We ran r²SCAN on orthorhombic CuMgY$_2$ [#63] and found that its per-atom electron population of the occupied Y(4d) states is 2.3, its occupied Y 4d band center relative to the Fermi level is -1.40 eV, its per-atom electron population of the occupied Cu(3d) states is 9.7 and its occupied Cu 3d band center relative to the Fermi level is -3.29 eV.
When hexagonal Zn$_5$Cu [#189] is calculated with r²SCAN, the per-atom electron population of the occupied Cu(3d) states is 9.8, the occupied Cu 3d band center relative to the Fermi level is -3.57 eV, the per-atom electron population of the occupied Zn(3d) states is 10 and the occupied Zn 3d band center relative to the Fermi level is -8.05 eV.
We ran r²SCAN+rVV10 on rhombohedral Ga$_2$LiRbCl$_8$ [#148] and found that its per-atom electron population of the occupied Rb(4p) states is 6.0, its occupied Rb 4p band centre relative to the VBM is -8.34 eV, its per-atom electron population of the occupied Ga(4s) states is 0.9, its occupied Ga 4s band centre relative to the VBM is -7.40 eV, its per-atom electron population of the occupied Ga(4p) states is 1.5 and its per-atom electron population of the occupied Cl(3p) states is 5.5.
When orthorhombic PdNiLa [#71] is calculated with r²SCAN, the per-atom electron population of the occupied La(5d) states is 2.1, the occupied La 5d band center relative to the Fermi level is -2.54 eV, the per-atom electron population of the occupied La(4f) states is 0.2, the occupied La 4f band center relative to the Fermi level is -2.02 eV, the per-atom electron population of the occupied Ni(3d) states is 8.9 and the occupied Ni 3d band center relative to the Fermi level is -1.61 eV.
When SrScNi10 [Pmmm] is calculated with r²SCAN, the per-atom electron population of the occupied Sc(3d) states is 1.8, the occupied Sc 3d band center relative to the Fermi level is -2.52 eV, the per-atom electron population of the occupied Ni(3d) states is 8.9 and the occupied Ni 3d band center relative to the Fermi level is -1.94 eV.
We ran r²SCAN on YFe4Si6 [I-42m] and found that its per-atom electron population of the occupied Y(4d) states is 2.3, its occupied Y 4d band center relative to the Fermi level is -3.25 eV, its per-atom electron population of the occupied Fe(3d) states is 7.1, its occupied Fe 3d band center relative to the Fermi level is -1.87 eV, its per-atom electron population of the occupied Si(3p) states is 2.7 and its occupied Si 3p band center relative to the Fermi level is -3.63 eV.
We ran r²SCAN on Sm2MnGa6 [Fm-3m] and found that its per-atom electron population of the occupied Sm(5d) states is 2.3, its occupied Sm 5d band center relative to the Fermi level is -2.61 eV, its per-atom electron population of the occupied Mn(3d) states is 5.7, its occupied Mn 3d band center relative to the Fermi level is -2.60 eV, its per-atom electron population of the occupied Ga(4s) states is 1.1 and its occupied Ga 4s band center relative to the Fermi level is -6.41 eV.
When hexagonal Zr$_4$AuC$_2$Bi [#187] is calculated with r²SCAN, the per-atom electron population of the occupied Zr(4d) states is 3.0, the occupied Zr 4d band center relative to the Fermi level is -2.79 eV, the per-atom electron population of the occupied Au(5d) states is 9.6, the occupied Au 5d band center relative to the Fermi level is -4.83 eV, the per-atom electron population of the occupied C(2p) states is 3.3 and the occupied C 2p band center relative to the Fermi level is -3.37 eV.